[r2SCAN+rVV10] Pt2SiS6 in Pnnm: bulk modulus = 118 GPa
[r²SCAN] MnBe3 in P63/mmc: bulk modulus = 120 GPa
[r²SCAN] sodium metatantalate in R3c: bulk modulus = 141 GPa
[r²SCAN] BaMgBiH in P4/nmm: bulk modulus = 31 GPa